formula, symmetry, method, remark, effective mass of electrons [m_e]
HfAuGa intermetallic, "F4̄3m, no. 216", DFT (PBEsol), -, 0.36
ordered RbAuSe₁.₅S₀.₅, "Amm2, no. 38", r2SCAN+rVV10, -, 0.66
cadmium mercury zinc sulfide CdHgZnS₃, "Imm2, no. 44", DFT (PBEsol), -, 0.08
lead zinc selenide Pb₅ZnSe₆, "C2/m, no. 12", r2SCAN meta-GGA, -, 0.24
potassium thallium aluminum fluoride KTl₂AlF₆, "Fm3̄m, no. 225", WC, -, 0.49
NbPtAl intermetallic, "F4̄3m, no. 216", HSE12, -, 0.15
Pb4Ta2O9, P63/m, SG4, doubtful, 1.10
Li₃SbSeS₃, "Cm, no. 8", vdW-DF3-opt2, doubtful, 0.77
C₄BiSbO₆, "Cm, no. 8", OFR2, -, 1.40
ordered HgIn₀.₅Al₀.₅F₂, "P1, no. 1", DFT (PBEsol), doubtful, 0.49
BaAlSnH, P3m1, HSE06 hybrid DFT, -, 0.33
gallium niobate, "F4̄3m, no. 216", r2SCAN+D3(BJ), doubtful, 0.81
titanium manganese rhodium silicide TiMnRhSi, "F4̄3m, no. 216", HISS, -, 4.18
Ag₂GeSTe₂, "Cmc2₁, no. 36", r2SCAN meta-GGA, doubtful: the gap is so narrow that the bands may be inverted, 0.09
Pt₂P₃N, "P2₁, no. 4", rSCAN, -, 0.44
thallium rhodium fluoride TlRhF₆, "R3̄, no. 148", rev-vdW-DF2, -, 1.04